- C17H14ClNO in P21, no. 4: HSE06 calculated band gap 4.25 eV
- PtGaF6 in P-1, no. 2: HSE06 calculated band gap 3.16 eV
- VWCr in I4mm, no. 107: r2SCAN calculated band gap 0.00 eV
- C5H6AgNO3 in P21, no. 4: r2SCAN+rVV10 calculated band gap 3.58 eV
- Mn2GaCrO6 in P1: r2SCAN+U calculated band gap 1.15 eV
- SrRhF6 in R-3: HSE06 calculated band gap 2.24 eV
- Pd9AuIn2 in P4/mmm, no. 123: r2SCAN calculated band gap 0.00 eV
- Na2HfSe2S in C2/m, no. 12: HSE06 calculated band gap 2.48 eV
- Rb3Tl2AgBr6 in C2/m: r2SCAN+rVV10 calculated band gap 3.58 eV
- CaRhF6 in P312: HSE06 calculated band gap 2.31 eV
- C16H20Cl2CuN8O6 in P-1: HSE06 calculated band gap 3.48 eV
- Na2TiV2S6 in C2/m, no. 12: HSE06 calculated band gap 1.03 eV
- KIn(TeO3)2 in Pnma, no. 62: HSE06 calculated band gap 4.11 eV
- ordered Ta0.5Nb0.5S2 in P-6m2, no. 187: HSE06 calculated band gap 0.00 eV
- Sr5VN5 in Pbcm: HSE06 calculated band gap 2.33 eV
- AgMgPt2O6 in Cmmm, no. 65: r2SCAN calculated band gap 0.46 eV